- an isolated pair of neutral Ba and Re atoms, lowest electronic state found, spin-unrestricted: scalar-relativistic r2SCAN mean-square total spin ⟨S²⟩ at a distance of 0.4 Å 0.77, mean-square total spin ⟨S²⟩ at a distance of 0.45 Å 0.76, mean-square total spin ⟨S²⟩ at a distance of 0.5 Å 0.76, mean-square total spin ⟨S²⟩ at a distance of 0.6 Å 0.77, mean-square total spin ⟨S²⟩ at a distance of 0.7 Å 4.13, mean-square total spin ⟨S²⟩ at a distance of 0.8 Å 0.76
- isolated system of one neutral copper atom and one neutral lanthanum atom, lowest electronic state found, spin-unrestricted: scalar-relativistic r2SCAN mean-square total spin ⟨S²⟩ at a distance of 0.7 Å 2.01, mean-square total spin ⟨S²⟩ at a distance of 0.8 Å 2.08, mean-square total spin ⟨S²⟩ at a distance of 0.9 Å 2.04, mean-square total spin ⟨S²⟩ at a distance of 1 Å 2.03, mean-square total spin ⟨S²⟩ at a distance of 1.1 Å 2.03, mean-square total spin ⟨S²⟩ at a distance of 1.2 Å 2.03
- isolated system of one neutral manganese atom and one neutral indium atom, lowest electronic state found, spin-unrestricted: scalar-relativistic r2SCAN mean-square total spin ⟨S²⟩ at a distance of 0.3 Å 2.06, mean-square total spin ⟨S²⟩ at a distance of 0.35 Å 0.00, mean-square total spin ⟨S²⟩ at a distance of 0.4 Å 0.00, mean-square total spin ⟨S²⟩ at a distance of 0.45 Å 0.50, mean-square total spin ⟨S²⟩ at a distance of 0.5 Å 0.00, mean-square total spin ⟨S²⟩ at a distance of 0.6 Å 0.00
- isolated system of one neutral oxygen atom and one neutral bismuth atom, lowest electronic state found, spin-unrestricted: scalar-relativistic r2SCAN mean-square total spin ⟨S²⟩ at a distance of 1.1 Å 0.75, mean-square total spin ⟨S²⟩ at a distance of 1.2 Å 0.75, mean-square total spin ⟨S²⟩ at a distance of 1.3 Å 0.75, mean-square total spin ⟨S²⟩ at a distance of 1.4 Å 0.75, mean-square total spin ⟨S²⟩ at a distance of 1.5 Å 0.75, mean-square total spin ⟨S²⟩ at a distance of 1.6 Å 0.75
- isolated system of one neutral bromine atom and one neutral hafnium atom, lowest electronic state found, spin-unrestricted: scalar-relativistic r2SCAN mean-square total spin ⟨S²⟩ at a distance of 0.35 Å 0.75, mean-square total spin ⟨S²⟩ at a distance of 0.4 Å 0.75, mean-square total spin ⟨S²⟩ at a distance of 0.45 Å 0.75, mean-square total spin ⟨S²⟩ at a distance of 0.5 Å 0.75, mean-square total spin ⟨S²⟩ at a distance of 0.6 Å 0.75, mean-square total spin ⟨S²⟩ at a distance of 0.7 Å 0.75
- isolated system of one neutral scandium atom and one neutral bromine atom, lowest electronic state found, spin-unrestricted: scalar-relativistic r2SCAN mean-square total spin ⟨S²⟩ at a distance of 0.6 Å 0.00, mean-square total spin ⟨S²⟩ at a distance of 0.7 Å 0.00, mean-square total spin ⟨S²⟩ at a distance of 0.8 Å 0.00, mean-square total spin ⟨S²⟩ at a distance of 0.9 Å 0.00, mean-square total spin ⟨S²⟩ at a distance of 1 Å 6.01, mean-square total spin ⟨S²⟩ at a distance of 1.1 Å 6.01
- an isolated pair of neutral Cs and Hf atoms, lowest electronic state found, spin-unrestricted: scalar-relativistic r2SCAN mean-square total spin ⟨S²⟩ at a distance of 0.4 Å 0.76, mean-square total spin ⟨S²⟩ at a distance of 0.45 Å 0.77, mean-square total spin ⟨S²⟩ at a distance of 0.5 Å 1.75, mean-square total spin ⟨S²⟩ at a distance of 0.6 Å 0.75, mean-square total spin ⟨S²⟩ at a distance of 0.7 Å 0.76, mean-square total spin ⟨S²⟩ at a distance of 0.8 Å 0.77
- an isolated pair of neutral Zn and Os atoms, lowest electronic state found, spin-unrestricted: scalar-relativistic r2SCAN mean-square total spin ⟨S²⟩ at a distance of 2.4 Å 6.07
- an isolated pair of neutral He and S atoms, lowest electronic state found, spin-unrestricted: scalar-relativistic r2SCAN mean-square total spin ⟨S²⟩ at a distance of 2 Å 2.01, mean-square total spin ⟨S²⟩ at a distance of 2.2 Å 2.01, mean-square total spin ⟨S²⟩ at a distance of 2.4 Å 2.01, mean-square total spin ⟨S²⟩ at a distance of 2.6 Å 2.01, mean-square total spin ⟨S²⟩ at a distance of 2.8 Å 2.01
- isolated system of one neutral calcium atom and one neutral iron atom, lowest electronic state found, spin-unrestricted: scalar-relativistic r2SCAN mean-square total spin ⟨S²⟩ at a distance of 1.8 Å 2.15, mean-square total spin ⟨S²⟩ at a distance of 2 Å 2.34, mean-square total spin ⟨S²⟩ at a distance of 2.2 Å 6.17
- isolated system of one neutral zinc atom and one neutral palladium atom, lowest electronic state found, spin-unrestricted: scalar-relativistic r2SCAN mean-square total spin ⟨S²⟩ at a distance of 0.3 Å 1.00, mean-square total spin ⟨S²⟩ at a distance of 0.35 Å 2.01, mean-square total spin ⟨S²⟩ at a distance of 0.4 Å 2.01, mean-square total spin ⟨S²⟩ at a distance of 0.45 Å 2.07, mean-square total spin ⟨S²⟩ at a distance of 0.5 Å 0.00, mean-square total spin ⟨S²⟩ at a distance of 0.6 Å 0.00
- isolated system of one neutral tungsten atom and one neutral osmium atom, lowest electronic state found, spin-unrestricted: scalar-relativistic r2SCAN mean-square total spin ⟨S²⟩ at a distance of 1.6 Å 2.01, mean-square total spin ⟨S²⟩ at a distance of 1.8 Å 2.02, mean-square total spin ⟨S²⟩ at a distance of 2 Å 2.56
- an isolated pair of neutral Mg and Kr atoms, lowest electronic state found, spin-unrestricted: scalar-relativistic r2SCAN mean-square total spin ⟨S²⟩ at a distance of 0.5 Å 1.00, mean-square total spin ⟨S²⟩ at a distance of 0.6 Å 1.00, mean-square total spin ⟨S²⟩ at a distance of 0.7 Å 2.00, mean-square total spin ⟨S²⟩ at a distance of 0.8 Å 0.00, mean-square total spin ⟨S²⟩ at a distance of 0.9 Å 0.00, mean-square total spin ⟨S²⟩ at a distance of 1 Å 0.00
- isolated system of one neutral nitrogen atom and one neutral oxygen atom, lowest electronic state found, spin-unrestricted: scalar-relativistic r2SCAN mean-square total spin ⟨S²⟩ at a distance of 0.25 Å 3.75, mean-square total spin ⟨S²⟩ at a distance of 0.3 Å 3.75, mean-square total spin ⟨S²⟩ at a distance of 0.35 Å 0.75, mean-square total spin ⟨S²⟩ at a distance of 0.4 Å 0.75, mean-square total spin ⟨S²⟩ at a distance of 0.45 Å 0.75, mean-square total spin ⟨S²⟩ at a distance of 0.5 Å 0.75
- isolated system of one neutral neon atom and one neutral cesium atom, lowest electronic state found, spin-unrestricted: scalar-relativistic r2SCAN mean-square total spin ⟨S²⟩ at a distance of 0.2 Å 0.75, mean-square total spin ⟨S²⟩ at a distance of 0.25 Å 0.75, mean-square total spin ⟨S²⟩ at a distance of 0.3 Å 0.75, mean-square total spin ⟨S²⟩ at a distance of 0.4 Å 3.75, mean-square total spin ⟨S²⟩ at a distance of 0.45 Å 3.76, mean-square total spin ⟨S²⟩ at a distance of 0.5 Å 3.77
- an isolated pair of neutral Ga and Mo atoms, lowest electronic state found, spin-unrestricted: scalar-relativistic r2SCAN mean-square total spin ⟨S²⟩ at a distance of 0.7 Å 0.76, mean-square total spin ⟨S²⟩ at a distance of 0.8 Å 0.76, mean-square total spin ⟨S²⟩ at a distance of 0.9 Å 0.75, mean-square total spin ⟨S²⟩ at a distance of 1 Å 0.75, mean-square total spin ⟨S²⟩ at a distance of 1.1 Å 0.76, mean-square total spin ⟨S²⟩ at a distance of 1.2 Å 0.76
- isolated system of one neutral helium atom and one neutral platinum atom, lowest electronic state found, spin-unrestricted: scalar-relativistic r2SCAN mean-square total spin ⟨S²⟩ at a distance of 2.4 Å 2.00, mean-square total spin ⟨S²⟩ at a distance of 2.6 Å 2.00
- isolated system of one neutral fluorine atom and one neutral chlorine atom, lowest electronic state found, spin-unrestricted: scalar-relativistic r2SCAN mean-square total spin ⟨S²⟩ at a distance of 0.8 Å 0.00, mean-square total spin ⟨S²⟩ at a distance of 0.9 Å 0.00, mean-square total spin ⟨S²⟩ at a distance of 1 Å 0.00, mean-square total spin ⟨S²⟩ at a distance of 1.1 Å 0.00, mean-square total spin ⟨S²⟩ at a distance of 1.2 Å 0.00, mean-square total spin ⟨S²⟩ at a distance of 1.3 Å 0.00
- an isolated pair of neutral N and Cd atoms, lowest electronic state found, spin-unrestricted: scalar-relativistic r2SCAN mean-square total spin ⟨S²⟩ at a distance of 1 Å 0.75, mean-square total spin ⟨S²⟩ at a distance of 1.1 Å 0.75, mean-square total spin ⟨S²⟩ at a distance of 1.2 Å 0.75, mean-square total spin ⟨S²⟩ at a distance of 1.3 Å 0.76, mean-square total spin ⟨S²⟩ at a distance of 1.4 Å 0.76, mean-square total spin ⟨S²⟩ at a distance of 1.5 Å 0.77
- isolated system of one neutral titanium atom and one neutral yttrium atom, lowest electronic state found, spin-unrestricted: scalar-relativistic r2SCAN mean-square total spin ⟨S²⟩ at a distance of 0.25 Å 0.76, mean-square total spin ⟨S²⟩ at a distance of 0.3 Å 3.76, mean-square total spin ⟨S²⟩ at a distance of 0.35 Å 3.76, mean-square total spin ⟨S²⟩ at a distance of 0.4 Å 3.76, mean-square total spin ⟨S²⟩ at a distance of 0.45 Å 3.76, mean-square total spin ⟨S²⟩ at a distance of 0.5 Å 0.77
- isolated system of one neutral silicon atom and one neutral platinum atom, lowest electronic state found, spin-unrestricted: scalar-relativistic r2SCAN mean-square total spin ⟨S²⟩ at a distance of 2 Å 0.00
- isolated system of one neutral potassium atom and one neutral vanadium atom, lowest electronic state found, spin-unrestricted: scalar-relativistic r2SCAN mean-square total spin ⟨S²⟩ at a distance of 1.8 Å 6.14, mean-square total spin ⟨S²⟩ at a distance of 2 Å 12, mean-square total spin ⟨S²⟩ at a distance of 2.2 Å 12, mean-square total spin ⟨S²⟩ at a distance of 2.4 Å 6.10, mean-square total spin ⟨S²⟩ at a distance of 2.6 Å 6.11
- isolated system of one neutral hydrogen atom and one neutral osmium atom, lowest electronic state found, spin-unrestricted: scalar-relativistic r2SCAN mean-square total spin ⟨S²⟩ at a distance of 0.7 Å 3.77, mean-square total spin ⟨S²⟩ at a distance of 0.8 Å 3.75, mean-square total spin ⟨S²⟩ at a distance of 0.9 Å 3.75, mean-square total spin ⟨S²⟩ at a distance of 1 Å 3.75, mean-square total spin ⟨S²⟩ at a distance of 1.1 Å 3.75, mean-square total spin ⟨S²⟩ at a distance of 1.2 Å 3.76
- isolated system of one neutral helium atom and one neutral arsenic atom, lowest electronic state found, spin-unrestricted: scalar-relativistic r2SCAN mean-square total spin ⟨S²⟩ at a distance of 0.07 Å 0.76, mean-square total spin ⟨S²⟩ at a distance of 0.1 Å 0.76, mean-square total spin ⟨S²⟩ at a distance of 0.125 Å 0.76, mean-square total spin ⟨S²⟩ at a distance of 0.15 Å 0.76, mean-square total spin ⟨S²⟩ at a distance of 0.2 Å 0.76, mean-square total spin ⟨S²⟩ at a distance of 0.25 Å 0.76
- an isolated pair of neutral B and Zr atoms, lowest electronic state found, spin-unrestricted: scalar-relativistic r2SCAN mean-square total spin ⟨S²⟩ at a distance of 0.9 Å 0.76, mean-square total spin ⟨S²⟩ at a distance of 1 Å 0.77, mean-square total spin ⟨S²⟩ at a distance of 1.1 Å 0.75, mean-square total spin ⟨S²⟩ at a distance of 1.2 Å 0.76, mean-square total spin ⟨S²⟩ at a distance of 1.3 Å 0.76, mean-square total spin ⟨S²⟩ at a distance of 1.4 Å 0.76
- an isolated pair of neutral S and Ga atoms, lowest electronic state found, spin-unrestricted: scalar-relativistic r2SCAN mean-square total spin ⟨S²⟩ at a distance of 1.8 Å 0.76, mean-square total spin ⟨S²⟩ at a distance of 2 Å 0.76
- isolated system of one neutral titanium atom and one neutral rubidium atom, lowest electronic state found, spin-unrestricted: scalar-relativistic r2SCAN mean-square total spin ⟨S²⟩ at a distance of 0.6 Å 0.77, mean-square total spin ⟨S²⟩ at a distance of 0.7 Å 3.76, mean-square total spin ⟨S²⟩ at a distance of 0.8 Å 3.76, mean-square total spin ⟨S²⟩ at a distance of 0.9 Å 3.76, mean-square total spin ⟨S²⟩ at a distance of 1 Å 3.77, mean-square total spin ⟨S²⟩ at a distance of 1.1 Å 8.76
- isolated system of one neutral neon atom and one neutral silicon atom, lowest electronic state found, spin-unrestricted: scalar-relativistic r2SCAN mean-square total spin ⟨S²⟩ at a distance of 0.35 Å 0.00, mean-square total spin ⟨S²⟩ at a distance of 0.4 Å 0.00, mean-square total spin ⟨S²⟩ at a distance of 0.45 Å 0.00, mean-square total spin ⟨S²⟩ at a distance of 0.5 Å 0.00, mean-square total spin ⟨S²⟩ at a distance of 0.6 Å 2.01, mean-square total spin ⟨S²⟩ at a distance of 0.7 Å 2.01
- isolated system of one neutral lithium atom and one neutral magnesium atom, lowest electronic state found, spin-unrestricted: scalar-relativistic r2SCAN mean-square total spin ⟨S²⟩ at a distance of 0.05 Å 3.75, mean-square total spin ⟨S²⟩ at a distance of 0.07 Å 3.75, mean-square total spin ⟨S²⟩ at a distance of 0.1 Å 3.75, mean-square total spin ⟨S²⟩ at a distance of 0.125 Å 3.75, mean-square total spin ⟨S²⟩ at a distance of 0.15 Å 3.75, mean-square total spin ⟨S²⟩ at a distance of 0.2 Å 3.75
- isolated system of one neutral potassium atom and one neutral chromium atom, lowest electronic state found, spin-unrestricted: scalar-relativistic r2SCAN mean-square total spin ⟨S²⟩ at a distance of 1.8 Å 8.86, mean-square total spin ⟨S²⟩ at a distance of 2 Å 8.90, mean-square total spin ⟨S²⟩ at a distance of 2.2 Å 8.92, mean-square total spin ⟨S²⟩ at a distance of 2.4 Å 8.93, mean-square total spin ⟨S²⟩ at a distance of 2.6 Å 8.94, mean-square total spin ⟨S²⟩ at a distance of 2.8 Å 8.98
- isolated system of one neutral silicon atom and one neutral cadmium atom, lowest electronic state found, spin-unrestricted: scalar-relativistic r2SCAN mean-square total spin ⟨S²⟩ at a distance of 0.5 Å 0.00, mean-square total spin ⟨S²⟩ at a distance of 0.6 Å 0.00, mean-square total spin ⟨S²⟩ at a distance of 0.7 Å 0.00, mean-square total spin ⟨S²⟩ at a distance of 0.8 Å 2.01, mean-square total spin ⟨S²⟩ at a distance of 0.9 Å 2.01, mean-square total spin ⟨S²⟩ at a distance of 1 Å 2.01
- isolated system of one neutral sodium atom and one neutral yttrium atom, lowest electronic state found, spin-unrestricted: scalar-relativistic r2SCAN mean-square total spin ⟨S²⟩ at a distance of 0.5 Å 0.00, mean-square total spin ⟨S²⟩ at a distance of 0.6 Å 2.00, mean-square total spin ⟨S²⟩ at a distance of 0.7 Å 2.00, mean-square total spin ⟨S²⟩ at a distance of 0.8 Å 2.14, mean-square total spin ⟨S²⟩ at a distance of 0.9 Å 2.18, mean-square total spin ⟨S²⟩ at a distance of 1 Å 1.01